Calculated properties

| crystal | symmetry | system | functional | result |
|---|---|---|---|---|
| ScPd4ZnGa2 | P4/mmm | ordered P4/mmm structure with 67% unlike-atom pairs | DFT (r2SCAN) | a 4.459 angstrom; lattice parameter c 6.077 angstrom; density ρ 9.284 g/cm3; average nearest-neighbor distance 2.678 angstrom |
| Mg2Al2Se5 | P-3m1 | strained +3% in shear between [1-100] and [0001] | TM | electron band mass 0.21 m₀ |